{"compound": "dissociation of WHCl4 into WCl4 and H in the gas phase", "method": "ωB97M-V//ωB97X-D3(BJ)", "remark": "not checked against measurements", "bond cleavage energy at 0 K [eV]": 1.83}
{"compound": "gas-phase reaction SiH3N(C(CH3)(NCH(CH3)2))(CH(CH3)2) → HiPr-amd + SiH2", "system": "HiPr-amd: N,N'-diisopropylacetamidine", "method": "RPBE//PBE0-D3(BJ)", "remark": "the same calculation in ωB97M-V missed its lab check on main-group barriers; the saddle lies below the separated products", "ΔH‡ at 298 K for one step [kJ/mol]": 119.8}